Q: What does RPBE on r2SCAN geometries give for substitutional Ru on the Al sublattice at an anti-phase boundary on (112) in ruthenium monoaluminide (Pm-3m, #221) (1/2[11-1] translation, with the structure then moved off ideal parallel to the fault plane) (remark: not checked against measurements; the guest's magnetic state differs between sites; may be too low, as whole planes slid)?
A: The segregation energy at the site closest to the fault plane (negative = bound) is -0.983 eV.

Task: estimate the CCSD(T)//ωB97X-D3(BJ) result for the dissociation of an isolated InHF molecule into InH and F⁻ upon capture of a free electron (remark: not checked against measurements).
Answer: thermochemical threshold at 0 K 0.21 eV

Task: estimate the LAK on r2SCAN geometries result for an In atom (neighbours O at 2.08, 2.12, 2.24, 2.26, 2.27 and 2.35 Å; nearest metal In at 2.89 Å; 5.55 Å from the defect) at an O vacancy holding one H (charge 0; as H on metal; the missing O was bonded to 2 In and 1 Zn; nearest metals In at 1.8 Å, Zn at 2.0 Å, In at 2.2 Å, In at 3.5 Å and Ga at 3.5 Å) in amorphous mixed oxide of indium, gallium and zinc in the atomic proportions 4:2:3 (remark: a learned potential made the glass; it may ionize in a larger cell; this form is never the stable one in HSE06).
Answer: site-projected s spin magnetisation (PAW sphere) 0.002 electrons, α minus β p-electron population in the atom's PAW sphere 0.002 electrons and d-projected spin population within the atomic PAW sphere 0.001 electrons

Q: What does r2SCAN+rVV10 give for AlN (wurtzite, compensated vacancies, cation sites 4.17% vacant, N sites 4.17% vacant) (zero stress, Al<sub>46</sub>N<sub>46</sub> supercell, homogeneous polarization switching via the layered hexagonal phase)?
A: The P<sub>s</sub> = ΔP/2 along the c axis is 116.1 μC/cm2, the mean anion displacement between the two polarization states, relative to the cations is 1.067 Å and the effective charge per anion over the polarisation reversal path is -2.98 e.

Task: estimate the HSE06 ΔSCF on r2SCAN+rVV10 geometries result for a Hf atom (in BCl2H5HfN3; bonded to 3 N, and to 4 N of the surface) of the adsorbed product of the step Hf-N-H* + BCl3 → Hf-N-BCl2* + HCl (earlier: HfCl4 binds at N-H and loses Cl as HCl, then NH3 replaces the grafted group's Cl with NH2, releasing HCl (three times)) on β-Si<sub>3</sub>N<sub>4</sub>(0001) termination carrying 6.0 NH<sub>2</sub> + 6.0 NH per nm² (θ = 0.67 nm⁻²) (remark: not checked against measurements; the product may have lower forms; less sure for a transition metal in a compound).
Answer: XPS chemical shift of Hf 4f7/2 vs. Hf bonded to 4 Cl in HfCl<sub>4</sub>(g) -4.89 eV

Task: estimate the CCSD(T)//ωB97X-D3(BJ) result for the dissociation of an isolated AsHI molecule into AsI and H⁻ upon capture of a free electron (remark: not checked against measurements).
Answer: thermochemical threshold at 0 K 2.00 eV

Q: What does r2SCAN+rVV10//rev-vdW-DF2 give for the reaction 4 CuAl2(s) + [CuI]3(g) → AlI3(s) + 7 CuAl(s) (remark: this method missed its lab check, putting depositions too far uphill)?
A: The ZPE-uncorrected reaction energy (electronic energies only) is -5.38 eV, the thermodynamic driving force as ΔG of reaction at 200 °C, each gas at 1 bar is -4.24 eV, the thermodynamic driving force as ΔG of reaction at 300 °C, each gas at 1 bar is -4.02 eV and the thermodynamic driving force as ΔG of reaction at 400 °C, each gas at 1 bar is -3.80 eV.

Task: estimate the r²SCAN result for interstitial O in amorphous In-Ga-O with an In/Ga atomic ratio of 1/5 (q = -1, bond distances in Å: O-Ga 1.99, O-Ga 2.00, O-In 2.11) (remark: a learned potential made the glass).
Answer: Bader effective charge of that O -1.01 e

Task: estimate the r2SCAN+rVV10//rev-vdW-DF2 result for Al(N(CH<sub>3</sub>)<sub>2</sub>)Br<sub>2</sub>/Al<sub>3</sub>Ti(110) (Al-terminated) (remark: the same calculation in rev-vdW-DF2 missed its lab check on binding energies).
Answer: harmonic free energy of adsorption at 10 Pa and 200 °C -1.24 eV, harmonic free energy of adsorption at 10 Pa and 300 °C -0.95 eV and harmonic free energy of adsorption at 10 Pa and 400 °C -0.66 eV

Task: estimate the DD-r2SCAN result for cobalt at an interstitial site (Co<sub>i</sub>) in baddeleyite-type hafnium(IV) oxide (total spin moment of 0 μB in the -1 charge state and 1 μB in the -2 charge state) (remark: one charge is never the lowest (negative U); from an extrapolated curve; such values missed their lab check).
Answer: Franck–Condon shift d<sub>FC</sub> in charge state -2, from the geometry of charge state -1 1.27 eV

Q: What does r2SCAN with semicore states give for an In atom (bonded to 5 O at 2.10 to 2.22 Å) in amorphous mixed oxide of indium, gallium and zinc in the atomic proportions 4:1:1 (pristine structure from quench run 4) (remark: such values missed their lab check, which had only other elements; a learned potential made the glass)?
A: The QCC C_Q for In-115 is 360 MHz.

Task: estimate the harmonic transition-state theory on optB88-vdW//rev-vdW-DF2 result for CH<sub>3</sub>N(CH<sub>3</sub>)CHO* dissociation to CH<sub>3</sub>N(CH)CH<sub>3</sub>* + O* at the (111) surface of copper (remark: the same calculation in rev-vdW-DF2 missed its lab check on barriers).
Answer: log₁₀ of the forward rate constant k<sub>f</sub> (s⁻¹) at 200 °C -6.0, log₁₀ of the forward rate constant k<sub>f</sub> (s⁻¹) at 300 °C -2.8, log₁₀ of the forward rate constant k<sub>f</sub> (s⁻¹) at 400 °C -0.6, log10 of the reverse rate coefficient in s⁻¹ per surface site at 300 °C, for unit coverages of the reacting species 9.3 and base-10 logarithm of the reactive sticking coefficient at 300 °C -13.4

Task: estimate the PBE0-D3(BJ)//ωB97X-D3(BJ) result for the gas-phase dissociative electron attachment e⁻ + Mo(dmae) → Mo⁻ + dmae (dmae: 2-dimethylaminoethoxo) (remark: not checked against measurements).
Answer: thermochemical threshold at 0 K 2.72 eV

Task: estimate the r²SCAN result for a single C atom inserted into amorphous Ta<sub>4</sub>N<sub>5</sub> (in one cell, at the highest saddle of the easiest endless path, with nearby atoms N 1.50, Ta 2.02, Ta 2.06, Ta 2.37 Å away) (remark: a learned potential made the glass; no mode is imaginary here, as the unstable one also moves the host).
Answer: C vibrational frequency (frozen host, lowest of three modes) 298 1/cm, second-highest of the three vibrational frequencies of C in the frozen host 584 1/cm and wavenumber of the highest of three localised carbon modes in a rigid host 928 1/cm

Task: estimate the CCSD(T)//ωB97X-D3(BJ) result for the gas-phase dissociative ionization e⁻ + PH2(OiPr) → PH2 + OiPr⁺ (rearranged) + 2 e⁻ (remark: not checked against measurements).
Answer: thermochemical threshold at 0 K 9.10 eV

Task: estimate the r²SCAN result for an O atom (bonded to 2 In and 2 Zn; 3.39 Å from the defect) at an O vacancy holding one H (charge -1; as H on metal; the missing O was bonded to 4 Zn; nearest metals Zn at 1.3 Å, Zn at 1.7 Å, Zn at 1.7 Å, Zn at 2.8 Å and In at 3.3 Å) in a-In-Zn-O (cation ratio In:Zn = 1:3) (remark: such values missed their lab check; a learned potential made the glass; it may ionize in a larger cell; metals trap two of the electrons, and in HSE06 such forms are almost never as stable as charge +1; includes a lasting rearrangement of the glass).
Answer: ¹⁷O QCC (C_Q) -1.38 MHz and η (EFG) 0.59